Ba6RhAg2As (space group P21/c) was studied in r2SCAN, where its formation energy equals -0.43 eV/atom.
Within r2SCAN, TaNiIr intermetallic (space group C2/m, No. 12) is found to have a formation energy of -0.51 eV/atom.
Within r2SCAN, the calcium magnesium nickel germanide CaMgNi2Ge2 (space group P-3m1, No. 164) is found to have a formation energy of -0.50 eV/atom.
Within r2SCAN, Sc2HfAl6 intermetallic (space group P6/mmm, No. 191) is found to have a formation energy of -0.47 eV/atom.
the calcium nickel chloride Ca3NiCl8 (space group R-3m, No. 166) was studied in r²SCAN+U+rVV10, where its formation energy equals -2.25 eV/atom.
Within r2SCAN, Mg2Co2Sn intermetallic (space group P4/mbm, No. 127) is found to have a formation energy of 0.07 eV/atom.
Within r²SCAN+rVV10, CdZn2Cl6 (space group C2/c) is found to have a formation energy of -1.38 eV/atom.
GaAs3O9 (space group Cc, No. 9) was studied in r2SCAN, where its formation energy equals -1.38 eV/atom.
Mg4Ag4Ga3 intermetallic (space group C2/m, No. 12) was studied in r2SCAN, where its formation energy equals -0.13 eV/atom.
Within r2SCAN, TiGa3 intermetallic (space group Pm-3m, No. 221) is found to have a formation energy of -0.33 eV/atom.
the cesium thorium neptunium selenide Cs3ThNp2Se6 (space group C2/m, No. 12) was studied in r²SCAN+rVV10, where its formation energy equals -1.80 eV/atom.
Within r²SCAN+U, Mn2AmCmO6 (space group Pmn2_1, No. 31) is found to have a formation energy of -2.80 eV/atom.